First-principles data

WC run on Hg2SeTe (I-42d), (110) surface, 6.7 Å film finished: theoretical band-gap energy = 0.99 eV
optB88-vdW run on LaAgSb (P6_3/mmc), Bi-for-Sb substitution (Bi_Sb), 1/12 substitution (remark: doubtful: it includes the strain energy of another functional's geometry) finished: substitution energy E_sub = 0.43 eV